Simulation summary

With rev-vdW-DF2, we obtain for Si* on Cu(100) (1.7 Si atoms per nm², energetically preferred site) a Si vib. freq. (fixed host, min. of 3 modes) of 233 1/cm, a wavenumber ν̃ of the second highest of three localised silicon vibrations in a static lattice of 237 1/cm and a Si local vibrational mode (LVM) frequency, highest of three, host frozen of 255 1/cm.